DFT results

gaseous FeH2(CO)4, name: tetracarbonyldihydridoiron by r2SCAN-D4//ωB97X-D3(BJ) (remark: not checked against measurements; a ground state's spin is unsure) → adiabatic ionization energy (the cation is rearranged) 8.77 eV
amorphous Ga-Zn-O with Ga:Zn = 5:1, Ga atom (neighbours O at 1.85, 1.92, 1.94, 2.01 and 2.02 Å; nearest metal Ga at 3.01 Å; 4.06 Å from the defect) at an O vacancy (charge +1; the missing O was bonded to 3 Ga; nearest metals Ga at 1.5 Å, Ga at 1.9 Å, Ga at 2.2 Å, Ga at 3.2 Å and Ga at 3.6 Å) by r²SCAN (remark: not checked against measurements; a learned potential made the glass; this method's Ga and In couplings were 30 to 70% too small in two measured radicals; the isotropic part lacks core polarization; this form is never the stable one in HSE06) → isotropic ⁶⁹Ga hyperfine coupling 30.0 MHz, principal ⁶⁹Ga hyperfine value (smallest in size) 27.5 MHz, principal ⁶⁹Ga hyperfine value (middle in size) 28.0 MHz, principal ⁶⁹Ga hyperfine value (largest in size) 34.5 MHz
amorphous InGaZnO4 of low density (4.75 g/cm³), O atom (bonded to 1 Ga and 2 Zn; 2.66 Å from the defect) at interstitial H (charge -1; as a hydroxyl; nearest metals Zn at 2.6 Å, In at 2.7 Å, Ga at 2.7 Å, Zn at 2.8 Å and Ga at 2.9 Å) by r²SCAN (remark: such values missed their lab check; a learned potential made the glass; metals trap two of the electrons, and in HSE06 such forms are almost never as stable as charge +1; includes a lasting rearrangement of the glass; the sign means little, as η is near 1) → quadrupole coupling C_Q of ¹⁷O -3.98 MHz, field-gradient asymmetry η 0.96
K_i in amorphous WO3, charge +1, mean over cells by r2SCAN+rVV10 on r2SCAN geometries (remark: not checked against measurements; a learned potential made the glass) → barrier to migrate 10 Å from its lowest site 0.64 eV
gas-phase reaction Ga(NEtMe)3 + NH3 → Ga(NH2)(NEtMe)2 + HNEtMe by transition-state theory on CCSD(T)//PBE0-D3(BJ) (remark: not checked against measurements; the saddle lies below the separated products; the reactants first form a complex; the barrier from the reactants' complex may be much higher) → log10 of the rate per molecule in s⁻¹ under 100 Pa of the co-reactant (200 °C) 2.1, log10 of the rate per molecule in s⁻¹ under 100 Pa of the co-reactant (300 °C) 2.0, log10 of the rate per molecule in s⁻¹ under 100 Pa of the co-reactant (400 °C) 2.0
Ru(acac)3 on the Si-covered Ru(0001) surface (Si coverage 15.7 nm⁻²), 1.59 nm² cell, acac: acetylacetonate by rev-vdW-DF2 (remark: the search may have missed a lower arrangement of the layer) → longest C-C bond length within the adsorbate 1.50 Å, longest Ru-O bond length within the adsorbate 2.01 Å, longest C-O bond length within the adsorbate 1.29 Å
wurtzite ZnO with 4.17% Ca on the cation sublattice, stress-free, one quasi-random Zn46Ca2O48 cell by r2SCAN+rVV10 → volume per cation site 23.77 Å³, c/a ratio 1.604, mean internal parameter u 0.3810
the gas-phase reaction GeCl3(OSiMe3) → GeCl3 + OSiMe3 by ωB97M-V//PBE0-D3(BJ) (remark: not checked against measurements) → bond dissociation enthalpy at 298 K 426.2 kJ/mol, Gibbs energy of reaction at 298 K and 1 bar 370 kJ/mol, Gibbs energy of reaction at 500 K and 1 bar 330 kJ/mol, Gibbs energy of reaction at 700 K and 1 bar 290 kJ/mol